Calculated properties

At the r2SCAN+rVV10 level, Sr2AlSi in R3m shows a heat of formation of -0.3 eV per atom. According to r²SCAN, CdAl2SiP4 in No. 7 has an atomic volume of 21 Å^3/atom. According to r²SCAN, Sc3As in No. 63 has a shear elastic modulus of 49 GPa and a tensile modulus of 122 GPa. At the r²SCAN level, brannerite-type zinc metavanadate in No. 12 shows a clamped-ion permittivity ε∞ computed with the r2SCAN functional of 5.31. At the r²SCAN level, Ba3AlO5 in No. 140 shows a net magnetization of 0.1 Bohr magnetons per atom. At the r²SCAN level, B-tantala shows a shear elastic modulus of 78 GPa and a tensile modulus of 197 GPa. Measurements on Ta2O5 (phase not stated) find a shear modulus of 58 GPa (effective C44 of textured sputtered film, surface acoustic waves) and a Young's modulus of 116 GPa (film, ion-beam sputtered, 150 nm on fused silica, nanoindentation continuous stiffness). According to optB86b-vdW, NbS2Cl2 in C2/m has a density of 3.51 g/cm^3 and an energy above the convex hull of competing phases of -38 meV atom⁻¹. In the lab, NbS2Cl2 (C2/m) shows a density of 3.45 g/cm³ (monoclinic, X-ray density). At the HSE06 level, LiCd2AlTe4 in I-42m shows a computed Eg^dir of 2.47 eV and a computed band-gap energy (incl. SOC) of 2.17 eV.